Simulation summary

rhombohedral LaCuO$_{3}$(01$\bar{1}$2) on top of hexagonal zinc oxide (11$\bar{2}$0) / r²SCAN+rVV10 / closest atomic contact across the interface: 1.96 angstrom / dipole potential step across the interface: -2.10 eV
Fm-3m Cu(111) on P-3m1 Ho2O2Se(0001) / r²SCAN+rVV10 (remark: this method failed a lab check: work of separation) / ideal work of separation: 1.06 J m-2
P3121 BaZnO2(10-10) on P63/mmc MoSe2(0001) / r²SCAN+rVV10 / ideal work of separation: 0.438 J m-2 / closest atomic contact across the interface: 2.64 angstrom / dipole potential step across the interface: 0.206 eV
CH/gallium(II) sulfide heterobilayer / r²SCAN+rVV10 with HSE06 band edges (remark: this method failed a lab check: barrier for holes) / band offset VBM(bottom layer) − VBM(top layer): -1.46 eV
tungsten(111) (Im$\bar{3}$m) on top of orthorhombic Ca$_{3}$Ti$_{2}$O$_{7}$(100) / r²SCAN+rVV10 (remark: this method failed a lab check: work of separation) / ideal work of separation: 2.20 J m-2
Pm-3m YbPd(111) on P63mc CdSe(10-10) / r²SCAN+rVV10 with HSE06 band edges (remark: this method failed a lab check: a barrier's change between two metals on one substrate) / n-type Schottky barrier height: -0.0199 eV / p-type Schottky barrier height: 1.48 eV
cubic zinc diselenide (110) deposited on cubic hafnium oxide (110) / r²SCAN+rVV10 with HSE06 band edges / band offset VBM(film) − VBM(substrate): 2.79 eV / band offset CBM(film) − CBM(substrate): -0.985 eV
I4/mcm Ta2Si(101) on Fm-3m TiN(100) / r²SCAN+rVV10 / ideal work of separation: 2.76 J m-2 / closest atomic contact across the interface: 2.08 angstrom / work function difference (film minus the substrate): 1.22 eV
cubic sodium(100) on top of cubic scandium dodecaboride (100) / r²SCAN+rVV10 / ideal work of separation: 1.33 J m-2 / closest atomic contact across the interface: 2.47 angstrom / work function difference (film minus the substrate): -2.42 eV
rhombohedral PtCoO$_{2}$(11$\bar{2}$0) on top of hexagonal SrAgP(10$\bar{1}$0), fit 2 / r²SCAN+rVV10 (remark: this method failed a lab check: work of separation) / ideal work of separation: 1.37 J m-2
tetragonal silver hexafluorotantalate (001) on top of tetragonal tin dioxide (100) / r²SCAN+rVV10 / ideal work of separation: 0.494 J m-2 / closest atomic contact across the interface: 2.32 angstrom / dipole potential step across the interface: -0.0477 eV
cubic gadolinium antimonide (100) on top of cubic MgPd(100), fit 3 / r²SCAN+rVV10 / ideal work of separation: 2.22 J m-2 / closest atomic contact across the interface: 2.60 angstrom / work function difference (film minus the substrate): -0.466 eV
tetragonal XeIF$_{7}$(110) on top of tetragonal Ca$_{2}$ZnN$_{2}$(001), fit 2 / r²SCAN+rVV10 / ideal work of separation: 1.69 J m-2 / closest atomic contact across the interface: 2.28 angstrom / dipole potential step across the interface: 6.84 eV
R-3m KDyS2(10-14) on P63/mmc MoSe2(0001) / r²SCAN+rVV10 / ideal work of separation: 0.336 J m-2 / closest atomic contact across the interface: 3.44 angstrom / dipole potential step across the interface: -0.233 eV
Ni$_{6}$Ca$_{2}$P$_{5}$ (Pmmn) / r2SCAN / G: 42 GPa / modulus of elasticity: 112 GPa
cubic lead(100) on top of orthorhombic AlInN$_{2}$(100) [wurtzite (11-20)] / r²SCAN+rVV10 (remark: this method failed a lab check: work of separation) / ideal work of separation: 1.39 J m-2
titanium trisulfide monolayer/hafnium nitride (100) / r²SCAN+rVV10 with HSE06 band edges (remark: the sheet didn't stay whole; this method failed a lab check: a barrier's change between two contacts, against spectra) / n-type Schottky barrier height: 0.0975 eV / p-type Schottky barrier height: 1.02 eV
orthorhombic MgTe$_{2}$O$_{5}$(001) on top of tetragonal copper gallium sulfide (110) / r²SCAN+rVV10 / ideal work of separation: 0.497 J m-2 / closest atomic contact across the interface: 1.98 angstrom / dipole potential step across the interface: -1.45 eV
cubic titanium nitride (100) contact on tetragonal neodymium oxytelluride (103) / r²SCAN+rVV10 with HSE06 band edges (remark: this method failed a lab check: a barrier's change between two metals on one substrate; 4f levels left out) / n-type Schottky barrier height: 0.537 eV / p-type Schottky barrier height: 1.64 eV
orthorhombic Sr$_{2}$PdO$_{3}$(001) deposited on monoclinic gadolinium tantalate (010) / r²SCAN+rVV10 with HSE06 band edges (remark: 4f levels left out) / band offset VBM(film) − VBM(substrate): 3.95 eV / band offset CBM(film) − CBM(substrate): 0.375 eV
InZn$_{5}$Ti$_{6}$ (Immm) / r2SCAN (remark: the magnetic order is undecided) / net magnetization: 0.49 μB/atom
wurtzite-derived CdGeN$_{2}$ / r²SCAN, without spin-orbit coupling, averaged at 300 K, over all directions / mean hole effective mass m$_{h}$*: 1.50 mₑ
Cmc21 SrBi2Ta2O9(100) on F-43m VFeSb(100) / r²SCAN+rVV10 / ideal work of separation: 2.15 J m-2 / closest atomic contact across the interface: 1.73 angstrom / dipole potential step across the interface: 1.57 eV
orthorhombic lanthanum scandate (100) on top of tetragonal copper indium sulfide (110) / r²SCAN+rVV10 / ideal work of separation: 1.08 J m-2 / closest atomic contact across the interface: 2.18 angstrom / dipole potential step across the interface: -0.703 eV